Computed values

Calculations on Mg2Cr2O7 [P-1] with r2SCAN+U shifted to the HSE06 gap yield a theoretical onset above band gap of 0.20 eV, an onset of direct absorption at 10 per μm of 2.32 eV, a direct absorption at 589 nm of 7.4 per μm and an efficiency of an ideal solar cell 0.5 μm thick by direct absorption of 21.0 %.
With r2SCAN meta-GGA, we obtain for La3Rh4Ge4 [I-43m] an interband ε2 (3 eV) of 14 and an interband ε2 (5 eV) of 8.1.